With r2SCAN+rVV10, we obtain for Ba2GaSbS5 (space group Pnma) an electron effective mass m* of 0.60 mₑ. Calculations on calcium lanthanum tantalum oxide (Ca2LaTaO6) (space group Pc) with DFT (r2SCAN) yield a ratio of bulk modulus to shear modulus of 2.08, a longitudinal wave velocity of 6.17 km/s, a transverse wave speed cT of 3.34 km/s, a Debye-averaged speed of sound of 3.73 km/s, a Debye temperature of 465 K and an amorphous limit of the lattice thermal conductivity of 1.3 W/mK. Calculations on lanthanum cobalt germanide (La5CoGe2) (space group Pnma) with DFT (r2SCAN) yield a formation energy per atom of -0.6 eV atom⁻¹. Calculations on RuH (space group Fm-3m) with DFT (r2SCAN) yield an electronic DOS at the Fermi energy of 0.54 per eV per atom. Calculations on intermetallic WRh2Zn (space group P4/mmm) with DFT (r2SCAN) yield a bulk elastic modulus of 241 GPa. With DFT (r2SCAN), we obtain for LiAcPuO5 (space group C2/c) an E above hull of 34 meV atom⁻¹, an energy of cohesion of 5.78 eV atom⁻¹, a density of 7.48 g/cm³ and a DFT+SOC formation energy of -3.019 eV atom⁻¹. Calculations on lithium magnesium tungsten oxide (Li3Mg2WO6) (space group C2/m) with r2SCAN+U yield an average Bader charge of Li of 0.91 e, an average Bader charge of Mg of 1.75 e, an average Bader charge of W of 2.80 e and an average Bader charge of O of -1.50 e. Calculations on tin vanadium oxide (SnV2O7) (space group Pa-3) with DFT (r2SCAN) yield an electron effective mass m* of 2.00 mₑ. Calculations on lanthanum gallium silicide (LaGaSi) (space group I41md) with DFT (r2SCAN) yield a formation energy per atom of -0.8 eV atom⁻¹. Calculations on potassium palladium rhodium oxide (K2PdRh2O6) (space group C2/m) with DFT (r2SCAN) yield an average QTAIM atomic volume of K of 17.8 Å3, an average QTAIM atomic volume of Pd of 11.8 Å3, an average QTAIM atomic volume of Rh of 12.4 Å3 and an average QTAIM atomic volume of O of 12.3 Å3. Calculations on rubidium palladium protactinium sulfide (RbPdPaS3) (space group Cmcm) with r2SCAN+rVV10 yield a Rb 4p electron count per atom (filled states) of 6.0, a Rb 4p-band center vs. VBM (occupied states) of -11.18 eV, a Pd 4d electron count per atom (filled states) of 9.1, a Pd 4d-band center vs. VBM (occupied states) of -2.49 eV, a Pa 6d electron count per atom (filled states) of 2.8 and a Pa 5f electron count per atom (filled states) of 1.7. With r2SCAN+rVV10, we obtain for C22H34MnN6O12 (space group P-1) a ratio of bulk modulus to shear modulus of 2.48, a longitudinal wave velocity of 4.62 km/s, a transverse wave speed cT of 2.37 km/s, a Debye-averaged speed of sound of 2.65 km/s, a Debye temperature of 385 K and an amorphous limit of the lattice thermal conductivity of 1.2 W/mK. With r2SCAN+U+rVV10, we obtain for C8H13BaCoNO10 (space group P-1) an average Bader charge of Ba of 1.72 e, an average Bader charge of Co of 1.41 e, an average Bader charge of C of 0.96 e, an average Bader charge of O of -1.28 e, an average Bader charge of N of -1.12 e and an average Bader charge of H of 0.24 e. With DFT (r2SCAN), we obtain for SrCaSbF2 (space group I4mm) a magnitude of CQ(Ca) of 0.531 MHz, a highest Ca NQR frequency of 0.114 MHz, an antimony electric field gradient (Vzz) of -33.8 ×10²¹ V/m², an asymmetry parameter η of the Sb EFG tensor of 0.00, a magnitude of CQ(Sb) of 444 MHz and a highest Sb NQR frequency of 133 MHz. With DFT (r2SCAN), we obtain for AcNiSbH (space group P3m1) a magnitude of CQ(H) of 0.038 MHz and a highest H NQR frequency of 0.029 MHz. Calculations on potassium thallium silver fluoride (KTl2AgF8) (space group Pmmm) with DFT (r2SCAN) yield an electron effective mass mn* (density of states) of 0.52 mₑ, an effective conduction band density of states (300 K) of 9.3e+18 cm⁻³, a ΔE to next CB of 2.09 eV, a hole effective mass mh* of 11 mₑ, a hole DOS mass mdh of 23 mₑ and an effective density of states at the valence band edge at 300 K of 2.8e+21 cm⁻³. Calculations on rubidium lead sulfide (Rb2Pb2S3) (space group C2/c) with r2SCAN+rVV10 yield an average Bader charge of Rb of 0.80 e, an average Bader charge of Pb of 0.84 e and an average Bader charge of S of -1.09 e. Calculations on strontium ruthenium silicide (SrRuSi) (space group P4/nmm) with DFT (r2SCAN) yield a L* of 63, an a* of 2, a CIE 1976 b* coordinate of -5 and a metric chroma C*ab of 5. With DFT (r2SCAN), we obtain for intermetallic CaZn2 (space group P6/mmm) a L* of 86, an a* of 3, a CIE 1976 b* coordinate of 0.00 and a metric chroma C*ab of 3. With DFT (r2SCAN), we obtain for intermetallic Y2Co3Ga (space group P63/mmc) an average QTAIM atomic volume of Y of 15.0 Å3, an average QTAIM atomic volume of Co of 16.8 Å3 and an average QTAIM atomic volume of Ga of 19.2 Å3. Calculations on bismuth indium bromide (BiInBr4) (space group C2/c) with r2SCAN+rVV10 yield a formation energy per atom of -0.8 eV atom⁻¹. Calculations on intermetallic LiRhPdIn (space group F-43m) with DFT (r2SCAN) yield an ε′(633 nm) of -6.1 and an imaginary part of the relative permittivity at 633 nm of 20. Calculations on rubidium thallium fluoride (RbTlF4) (space group Pbcm) with r2SCAN shifted to the HSE06 gap yield an index of refraction along a at a wavelength of 589 nm of 1.59, a refractive index along the b axis at 589 nm of 1.54 and a c-axis refractive index at 589 nm of 1.54. Calculations on Ca2Ni2Ge2N (space group C2/m) with DFT (r2SCAN) yield an avg. Im ε_inter for λ from 800 to 2500 nm of 26.